Simulation summary

Compound  Space group  Case  Functional  Surface energy [J/m2]
Sc2Zr2Tl4C3  P-3m1  (0001) surface  DFT-r2SCAN  0.18
λ-Ta2O5  Pbam  (120) surface  DFT-r2SCAN  0.94
W5Si6 (tungsten silicide)  I4/mmm  (110) face  DFT-r2SCAN  2.40
Y3Pt8Al19  P63/mmc  (0001) surface  DFT-r2SCAN  1.38